crystal, symmetry, case, theory, remark, result
amorphous HfO2 between Ti3AlC(001) electrodes, -, O atom (bonded to 4 Hf at 2.01 to 2.48 Å; 4.2 Å into the amorphous HfO2 from the electrode's outer plane) in a stack, PBEsol ΔSCF on r²SCAN geometries, atoms' shifts narrowly missed their lab check; one small model of the interface; the stack's own moments are left out; the shift's zero is unsure by a few tenths of an eV, O 1s core-level shift with respect to the mean binding energy in a-HfO2 3–5.5 Å from the metal 0.16 eV; initial-state component of the O 1s BE shift (vs. mean BE 3–5.5 Å from the metal in a-HfO2) 0.19 eV; screening contribution to the O 1s binding energy shift relative to the average at 3–5.5 Å from the metal in amorphous HfO2 -0.03 eV
bilayer of WSSe (Se-W-S from the bottom) on WSSe (S-W-Se from the bottom) in AbA AbA stacking, -, "stacking sequence read from the bottom up, capital letters denote anions", optB86b-vdW, not checked against measurements; sensitive to the choice of valence shells, total energy relative to the AbA BcB configuration 63.75 meV per unit cell; distance from the top atomic plane of the lower layer to the bottom atomic plane of the upper layer 3.809 Å
GaAs, -, "Si(As) defect, lowest-energy configuration for each charge state", DD-r²SCAN, -, "Ω_rel for q = -1 with EF at the valence-band maximum -0.7 Å^3; relaxation volume for q = -1, EF at the CBM -19.0 Å^3; ∂E^f/∂ε_biax, (001) plane, tensile ε > 0, q = -1, EF = VBM 4 meV/%; dE_f/dε (uniaxial stress ∥ [110], tensile ε > 0, q = -1, EF = E_VBM) 2 meV/%"
InGaZnO4 with an amorphous structure, -, "O atom (bonded to 2 In and 2 Zn; 3.41 Å from the defect) at interstitial H (charge -1; as a hydroxyl; nearest metals Zn at 2.3 Å, Ga at 2.4 Å, Zn at 2.6 Å, Ga at 2.7 Å and Zn at 2.7 Å)", DFT (r2SCAN), "not checked against measurements; a learned potential made the glass; the structure isn't a minimum in HSE06; it may ionize in a larger cell; metals trap two of the electrons, and in HSE06 such forms are almost never as stable as charge +1; includes a lasting rearrangement of the glass; without the cell's charged background, about 0.2 eV higher per unit of positive charge; with the core hole its sign may differ", initial-state O 1s binding energy relative to the average for oxygen in the defect-free film 0.52 eV; initial-state O 1s core-level shift (CLS) from the same atom's binding energy in the pristine structure 0.07 eV
O-vacancy defect near the interface between Al2O3 and Ge(001), -, "0.4 Å into the amorphous Al2O3 from interface 1, the upper (001) face of Ge against Al2O3, total charge +1, reaction: H in the O vacancy → the vacancy + H on a nearby anion", HISS, "one path at one site in one model; an end point may not be fully relaxed; may include a change elsewhere in the stack; more than one step, with one saddle converged; the path dips below its end; the products have a lower arrangement; not checked against measurements", reverse barrier 0.64 eV
loss of H⁺ from the C6H6NO2⁺ cation to give neutral C6H5NO2 in water, -, "ligand, in any protonation state: picolinate", ωB97M-V/SMD//B3LYP-D4 with no outer waters and a literature proton hydration energy, this method missed its lab check; the method's mean absolute error on like measurements is 3.0 log units, acid ionization constant (pK_a) at 25 °C -1.9; ΔrG° at 25 °C -10.8 kJ/mol
Mg in place of Ga at the 180° domain wall on (21-30) in wurtzite GaN, -, "an IDB* with a kink every 2½ cells, whose step moves those kinks, charge -1, one defect per 87 Å² of wall", r²SCAN+rVV10, "not checked against measurements; uncorrected for its images' field, which can attract the wall", "easier-direction activation barrier for a domain-wall step across the defect 1.053 eV; migration barrier for the domain-wall step through the defect, harder direction 1.057 eV; overall DW propagation barrier across the defect site (easier direction) 1.230 eV; largest overall uphill energy for the domain wall to get past the defect, harder of the two directions 1.290 eV"
an isolated pair of neutral Ne and Tl atoms, -, "lowest electronic state found, head-on collision, by centre-of-mass energy", scalar-relativistic CCSD(T), not checked against measurements, internuclear separation at closest approach for E = 300 eV 0.766 Å; internuclear separation at closest approach for E = 1000 eV 0.538 Å; internuclear separation at closest approach for E = 3000 eV 0.3665 Å
an adlayer of NH on Ru/Si-terminated CsCl-type RuSi(110), -, 0.97 nm² cell, RPBE//rev-vdW-DF2, not checked against measurements; the surface itself rearranges; lies above a mixture of thinner and denser layers in rev-vdW-DF2, "average formation energy per adsorbed species at 9.3 per square nanometre, relative to NH3 and H2 in the gas phase 0.54 eV; average formation energy per adsorbed species at 13.4 per square nanometre, relative to NH3 and H2 in the gas phase 0.70 eV"
CuAl, #12, "(1 0 0) slab, outer planes as cut: AlCu/Cu/Al/Al at depths of 0.0/1.1/1.2/1.5 Å, axes: 12.1 × 4.1 × 6.9 Å", optB88-vdW//rev-vdW-DF2, not checked against measurements, E_surf 1.79 J m-2
gaseous MgH(NMe2), -, name: (dimethylamido)hydridomagnesium, ωB97X-D3(BJ), -, stockholder (Hirshfeld) charge on Mg 0.61 e; Hirshfeld charge of the monatomic H ligand on the Mg center -0.24 e; net Hirshfeld charge on the dimethylamide ligand -0.37 e
wurtzite-type GaN with magnesium substituted on 12.5% and silicon on 12.5% of the cation sites, -, "zero pressure, one Ga36Mg6Si6N48 SQS, single-domain state", DFT (r2SCAN), not checked against measurements, "piezoelectric stress coefficient e33 0.81 C/m²; piezoelectric stress coefficient e31 -0.41 C/m²; piezoelectric stress coefficient e15 -0.28 C/m²; e31,f -0.62 C/m²"